DFT results

gas-phase dissociative ionization e⁻ + HfI(NMe2)2 → Hf(NMe2)2⁺ + I + 2 e⁻ / ωB97M-V//ωB97X-D3(BJ) (remark: not checked against measurements) / thermochemical threshold energy at 0 K 9.46 eV
the gas-phase dissociative ionization e⁻ + CuCp(C2H4) → CuCp⁺ + C2H4 + 2 e⁻ / ωB97M-V//ωB97X-D3(BJ) (remark: not checked against measurements) / thermochemical threshold energy at 0 K 9.14 eV
O atom elimination from RuOF₂ upon gas-phase electron capture to leave the RuF₂⁻ anion / PBE0-D3(BJ)//ωB97X-D3(BJ) (remark: not checked against measurements) / thermochemical threshold energy at 0 K 2.09 eV
gas-phase dissociative ionization e⁻ + MoCpMe(CO) → MoCpMe + CO⁺ + 2 e⁻ / ωB97M-V//ωB97X-D3(BJ) (remark: not checked against measurements; a ground state's spin is unsure) / thermochemical threshold energy at 0 K 15.69 eV
gas-phase dissociative ionization e⁻ + ZrCl4(thf) → ZrCl4 + THF⁺ + 2 e⁻, thf: tetrahydrofuran / PBE0-D3(BJ)//ωB97X-D3(BJ) (remark: not checked against measurements) / thermochemical threshold energy at 0 K 9.93 eV
ion-pair production in the gas phase (e + GeCl₃(NC₄H₈) → GeCl₂(NC₄H₈)⁺ + Cl⁻ + e), ligand: pyrrolidino / ωB97M-V//ωB97X-D3(BJ) (remark: not checked against measurements) / thermochemical threshold energy at 0 K 7.43 eV
electron attachment to an isolated Ca(O₂CH)₂ molecule with dissociation into neutral Ca(O₂CH) and the O₂CH⁻ anion / CCSD(T)//ωB97X-D3(BJ) (remark: not checked against measurements) / thermochemical threshold energy at 0 K 2.39 eV
gas-phase dissociative ionization e⁻ + BiPh3 → BiPh2⁺ + Ph + 2 e⁻ / ωB97M-V//ωB97X-D3(BJ) (remark: not checked against measurements) / thermochemical threshold energy at 0 K 9.43 eV
gas-phase dissociative ionization e⁻ + Hhfac → CF3C(O)CHC(CF2)OH + F⁺ + 2 e⁻, parent molecule: hexafluoroacetylacetone (enol) / PBE0-D3(BJ)//ωB97X-D3(BJ) / thermochemical threshold energy at 0 K 22.02 eV
dissociative electron attachment to gas-phase CoS producing Co⁻ and S / r²SCAN-D4//ωB97X-D3(BJ) (remark: not checked against measurements) / thermochemical threshold energy at 0 K 3.04 eV
the gas-phase dissociative ionization e⁻ + HfCl2(OEt) → HfCl(OEt)⁺ + Cl + 2 e⁻ / B2GP-PLYP-D3(BJ)//ωB97X-D3(BJ) (remark: not checked against measurements) / thermochemical threshold energy at 0 K 11.83 eV
gas-phase dissociative electron attachment e⁻ + SbHMe → SbMe + H⁻ / B2GP-PLYP-D3(BJ)//ωB97X-D3(BJ) (remark: not checked against measurements) / thermochemical threshold energy at 0 K 2.03 eV
gas-phase ion-pair formation e⁻ + WO2(OMe) → WO2⁻ + OCH3⁺ (rearranged) + e⁻ / B2GP-PLYP-D3(BJ)//ωB97X-D3(BJ) (remark: not checked against measurements; spin-contaminated) / thermochemical threshold energy at 0 K 10.19 eV
the gas-phase dissociative electron attachment e⁻ + GaBrI → GaBr + I⁻ / CCSD(T)//ωB97X-D3(BJ) (remark: not checked against measurements) / thermochemical threshold energy at 0 K -2.09 eV
the gas-phase dissociative electron attachment e⁻ + SiF2(NCO) → SiF2⁻ + NCO / r²SCAN-D4//ωB97X-D3(BJ) (remark: not checked against measurements) / thermochemical threshold energy at 0 K 2.74 eV
gas-phase ion-pair formation e⁻ + Si(OH)2(OEt) → Si(OH)(OEt)⁺ + OH⁻ + e⁻ / r²SCAN-D4//ωB97X-D3(BJ) (remark: not checked against measurements) / thermochemical threshold energy at 0 K 10.31 eV
ion-pair production in the gas phase (e + RhCl₂ → RhCl⁺ + Cl⁻ + e) / ωB97M-V//ωB97X-D3(BJ) (remark: not checked against measurements) / thermochemical threshold energy at 0 K 8.50 eV
gas-phase dissociative electron attachment e⁻ + Mo(O)Me → MoMe + O⁻ / r²SCAN-D4//ωB97X-D3(BJ) (remark: not checked against measurements) / thermochemical threshold energy at 0 K 4.60 eV
gas-phase dissociative ionization e⁻ + CH2Ph → Ph + CH2⁺ + 2 e⁻, parent molecule: benzyl radical / B2GP-PLYP-D3(BJ)//ωB97X-D3(BJ) (remark: not checked against measurements; spin-contaminated) / thermochemical threshold energy at 0 K 15.38 eV
gas-phase dissociative ionization e⁻ + n-C4F9 → n-C3F7⁺ + CF2 + 2 e⁻, parent molecule: nonafluorobutyl radical / B2GP-PLYP-D3(BJ)//ωB97X-D3(BJ) (remark: not checked against measurements) / thermochemical threshold energy at 0 K 11.41 eV
gas-phase ion-pair formation e⁻ + TiMe2 → TiMe⁺ + CH3⁻ + e⁻ / r²SCAN-D4//ωB97X-D3(BJ) (remark: not checked against measurements) / thermochemical threshold energy at 0 K 9.26 eV
gas-phase dissociative ionization e⁻ + FeCp(NH2) → Fe(NH2)⁺ + Cp + 2 e⁻ / PBE0-D3(BJ)//ωB97X-D3(BJ) (remark: not checked against measurements) / thermochemical threshold energy at 0 K 10.72 eV
Si atom elimination from HNSi upon gas-phase electron capture to leave the NH⁻ anion, parent molecule: iminosilylene / PBE0-D3(BJ)//ωB97X-D3(BJ) (remark: not checked against measurements) / thermochemical threshold energy at 0 K 6.02 eV
the gas-phase ion-pair formation e⁻ + GeH(vinyl) → Ge(vinyl)⁺ + H⁻ + e⁻ / CCSD(T)//ωB97X-D3(BJ) (remark: not checked against measurements) / thermochemical threshold energy at 0 K 9.10 eV